Simulation summary

Crystal, Space group, System, Method, Remark, Result
Ag3CoLa2Si4, "C222, no. 21", -, DFT-PBEsol, not the ground state, ΔE_mix vs. I4/mmm LaAg2Si2 and I4/mmm LaCo2Si2 58.19 meV/atom; ν (Hill average) 0.281; vL (polycrystal) 5.202 km s⁻¹; S-wave velocity of the polycrystalline material 2.869 km s⁻¹; θD from the mean sound velocity 361.8 K
NiAs-type barium oxide, -, -2% biaxial strain in the (10-10) plane, rigid-ion Morse (force field), -, volume per atom 20.5 Å3/atom
TiNbB4, Pmma, 2 + 2 superlattice, optPBE-vdW, -, volume per atom 9.0 Å3/atom
Cd3ZnZr2Y2, "I4mm, no. 107", -, PET-MAD-S 1.6 (machine-learned potential), -, formation energy -0.22 eV/atom
TiTaC2, "Pmmn, no. 59", -, DFT-PBEsol, -, DOS near EF (about ±0.2 eV) 0.282 states/eV per atom
HfCu4Ga, F-43m, -, DFT-HSE06, -, DOS near EF (about ±0.2 eV) 0.427 states/eV per atom; second-order elastic constant C11 118.9 GPa; second-order elastic constant C12 139.0 GPa; second-order elastic constant C44 63.43 GPa
InScY2N4, "Cmmm, no. 65", -, DFT-r2SCAN, -, unit-cell parameter a 6.694 Å; lattice parameter b 9.521 Å; unit-cell edge length c 3.370 Å; crystallographic density Dx 6.086 g cm⁻³; mean distance to the closest neighbouring atom 2.333 Å; minimum distance from N to its nearest neighbors 2.271 Å
BaCuAs2, R-3m, -, DFT-r2SCAN, -, volume per atom 23.8 Å3/atom
chalcopyrite copper gallium telluride, -, +2% uniaxial strain along [100], DFT-PBEsol, -, lowest zone-centre optic mode frequency (negative when imaginary) 55.82 cm^-1
Ga2In2P2SbAs, "P2, no. 3", -, MACE-MPA-0 (machine-learned potential), -, vL (polycrystal) 4.390 km s⁻¹; S-wave velocity of the polycrystalline material 2.339 km s⁻¹; θD from the mean sound velocity 260.7 K
SnZn2, "Fm-3m, no. 225", -, PET-MAD-S 1.6 (machine-learned potential), -, bulk modulus K 59 GPa
AgAcOS, "P4/nmm, no. 129", -, CAM-B3LYP, -, lowest zone-centre optic mode frequency (negative when imaginary) 35.22 cm^-1
CdZnGeSe4, "I-4, no. 82", -, DFT-PBEsol, -, average electronic part of the relative permittivity 7.636; directionally averaged long-wavelength refractive index 2.763
SnHgCd2S4, "Pmm2, no. 25", on the lattice of Cd2HgZnS4, DFT-r2SCAN, -, lowest zone-centre optic mode frequency (negative when imaginary) -75.44 cm^-1
Ti4CN2O, "P2/m, no. 10", -, MACE-MPA-0 (machine-learned potential), -, VRH shear modulus G 150.0 GPa; VRH Young's modulus 372.7 GPa; ν (Hill average) 0.242; vL (polycrystal) 9.146 km s⁻¹; S-wave velocity of the polycrystalline material 5.335 km s⁻¹; θD from the mean sound velocity 824.8 K
Ga3Cd3As3SeS2, "Cm, no. 8", -, SevenNet-0 (machine-learned potential), -, VRH shear modulus G 16.77 GPa; VRH Young's modulus 45.20 GPa; ν (Hill average) 0.347; vL (polycrystal) 3.797 km s⁻¹; S-wave velocity of the polycrystalline material 1.835 km s⁻¹; θD from the mean sound velocity 208.9 K